Computed values

r2SCAN+rVV10 gives the etch step (*N)2(*NH)Si(OH) + HF(g) + NH3(g) → (*N)(*NH)SiF(OH) + *NH + NH3(g) (HF breaking the Si-N back bond (to *N), with NH3 as the proton's relay) on β-Si3N4(0001) with 6.0 OH and 6.0 NH per nm² (1.50 nm² cell) (remark: one edge is a state of the slab's back; the surface is metastable, as it has a lower form) a pre-reaction highest occupied energy level of the slab with respect to vacuum of -6.62 eV, a slab LUMO energy vs. vacuum before the reaction step of -1.99 eV, a vacuum-referenced energy of the slab's highest occupied state after reaction and desorption of any volatile product of -6.40 eV and an E_LUMO − E_vac of the slab (after the step, any gaseous product desorbed) of -1.76 eV.
r²SCAN predicts that Si substituting for Co at the coincidence interface of B20 CoSi(001) with TiN(001) (one antisite atom per 0.77 nm², matched at 4:9 surface cells, rotated by 0°, TiN strained by -2.4% and -2.4%) (remark: not checked against measurements; an idealized interface, with no sites tried inside the TiN; the host has moments that may be an artifact; the interface was relaxed in a higher electronic state) has a free-surface segregation energy from a substitutional site in bulk CoSi (negative if bound) (antisite atom on the TiN fracture surface) of -1.38 eV.
PBE0-D3(BJ)//ωB97X-D3(BJ) predicts that the gas-phase dissociative electron attachment e⁻ + Cr(acac)2 → Cr(acac) + acac⁻ (acac: acetylacetonato) (remark: not checked against measurements) has a reaction threshold energy from thermochemistry at 0 K of 2.63 eV.
rev-vdW-DF2 predicts that the Si-terminated MoSi2(10-11) slab (hexagonal bulk structure) with SiCl3N(CH3)2 adsorbed (remark: this method missed its lab check) has an adsorption energy (negative values indicate binding) of -0.66 eV and a ΔEf (references: CH4(g), NH3(g), SiH4(g), HCl(g), H2(g)) of -1.75 eV.